Simulation summary

An F atom (in CF2; bonded to C; one of 2 alike) of reacted CF3 (split into CF2 (on Ta) and F (on Ta)) on clean (100) facet of the cubic polymorph of TaN (distorted structure) (coverage 0.65 per nm²) was studied in RPBE ΔSCF on r²SCAN+rVV10 geometries (remark: not checked against measurements; the thin slab distorts; the surface is metastable, as it has a lower form; the slab is probably too thin, so it may be 0.4 eV off; other products may be lower), where its F 1s binding energy shift relative to F bonded to H in gas-phase HF (work function of the adsorbate-free surface added) equals -5.73 eV. Within rev-vdW-DF2 with HSE06 band edges, I incorporated on the Sb sublattice in zinc blende InSb (with the pure elements as reservoirs) (remark: an unsure finite-size correction; not checked against measurements) is found to have a formation energy for E_F in the middle of the band gap of 0.05 eV and a most stable charge state with the Fermi level at midgap of 2 e. Within G0W0@ωB97X-D3(BJ)//ωB97X-D3(BJ), gaseous [ZnBr2]2 (name: zinc dibromide dimer) (remark: not checked against measurements) is found to have an ionisation energy of occupied level 14, counted from the highest, degenerate levels grouped of 25.2 eV. S incorporated on the N sublattice complexed with the N vacancy in zinc blende BN (charge +1, spin 1/2, about Cs symmetry, nucleus: N with 4 B at 1.55 to 1.58 Å, 3.14 Å from the atom with the most spin, mean of 2 alike) was studied in HSE06 (remark: a lower, rearranged state exists), where its isotropic ¹⁴N hfcc equals 11.0 MHz, its ¹⁴N anisotropic hyperfine constant b (A∥ = a + 2b) equals 0.99 MHz, its net spin within the atom's Voronoi cell equals 0.016 electrons, its local s-channel spin population (PAW-sphere projection) equals 0.003 electrons and its p-orbital spin population in the atom's PAW sphere equals 0.010 electrons. Within PBEsol on rescaled r²SCAN geometries, a suspended (111)-oriented film, 1.82 nm in thickness, of intermetallic OsAl in Pm-3m (21 atomic layers, both faces Al-terminated) is found to have a Fermi-level DOS per atom of 0.795 states/(eV atom). The Pt vacancy at the unstable stacking fault for 1/6[11-2](111) slip in Pt in Fm-3m was studied in r²SCAN, where its relaxation volume Ω_rel in the bulk-like region distant from the fault equals -6.8 Å^3. tetragonal P42/nmc HfO2 with Al and Ta substituting 6.25% and 6.25% of the cations, respectively (clamped to the polar phase's (001) plane at -2% biaxial strain, in its own lowest orientation, one quasi-random Hf28Al2Ta2O64 cell) was studied in HSE06 on r²SCAN+rVV10 geometries (remark: not checked against measurements; the tetragonal cell is distorted, and is tetragonal only on average), where its E_HOMO − E_HOMO(polar Pca2_1 film), anion-aligned equals -0.16 eV and its CBM relative to the polar Pca21 film's CBM, anion-aligned equals -0.09 eV. The reaction N2H4(g) + CH3* → N2H3* + CH4(g) (exchange with a surface group; the molecule's H atom bonds to the surface group's C atom, and the rest of the molecule stays on the surface) at a surface Ga atom on otherwise H-covered GaN(0001) (H on three top atoms in four, a neighbouring Ga bears H, 1.05 nm² cell) was studied in transition-state theory on rev-vdW-DF2//r²SCAN+rVV10 (remark: not checked against measurements), where its log10(rate/s⁻¹) per free site from the gas at 1 Torr, 700 °C equals 3.9, its log10(rate/s⁻¹) per free site from the gas at 1 Torr, 900 °C equals 3.3, its log10(rate/s⁻¹) per free site from the gas at 1 Torr, 1100 °C equals 3.0, its log10 of the rate constant in s⁻¹ from the adsorbed state at 700 °C equals 6.4, its log10 of the rate constant in s⁻¹ from the adsorbed state at 900 °C equals 7.6 and its log10 of the rate constant in s⁻¹ from the adsorbed state at 1100 °C equals 8.4.